When Mo migration by the interstitial mechanism in RuSi (Pm-3m) is calculated with PBEsol on r2SCAN geometries (remark: not checked against measurements), the energy of the true interstitial above the lowest form, where it takes a host atom's site is 0.83 eV. When W hopping between interstitial positions in niobium diboride (NbB2) (No. 191) is calculated with optB86b-vdW on r2SCAN geometries (remark: not checked against measurements), the energy of the true interstitial above the lowest form, where it takes a host atom's site is 1.20 eV. When Zr hopping between interstitial positions in Ta5N6 (tantalum nitride) (No. 193) is calculated with optB86b-vdW on r2SCAN geometries (remark: not checked against measurements), the energy of the true interstitial above the lowest form, where it takes a host atom's site is 0.03 eV.